Computed values

Formula	Case	Method	Remark	Result
rock salt AlN with Mg on 25% of the cation sites and Hf on 25% of the cation sites	stress-free, one quasi-random Al24Mg12Hf12N48 cell	r2SCAN+rVV10	this method missed its lab check	energy relative to the wurtzite phase -44.4 meV per formula unit
hexagonal lanthana	Cr atom occupying a La lattice site, charge 0, spin 3/2, about Cs symmetry, nucleus: La with 7 O at 2.37 to 2.77 Å, 3.89 Å from the atom with the most spin, mean of 2 alike	r2SCAN on HSE06 geometries	hardly checked against measurements for such a metal; the isotropic part lacks core polarization	¹³⁹La Fermi contact hyperfine coupling -1.77 MHz; anisotropic ¹³⁹La hyperfine coupling constant b (A∥ = a + 2b) 0.24 MHz
bilayer of SnSSe (S-Sn-Se from the bottom) in AbC CbA stacking	stacking order: bottom → top, anions: uppercase	optB86b-vdW	not checked against measurements; sensitive to the choice of valence shells	stacking energy with respect to AbC AcB 88.24 meV per unit cell; distance from the top atomic plane of the lower layer to the bottom atomic plane of the upper layer 3.744 Å
gaseous MgPhCl	name: chloro(phenyl)magnesium	ωB97M-V without VV10//ωB97X-D3(BJ)	not checked against measurements	mean electronic polarisability at zero frequency 16.1 Å³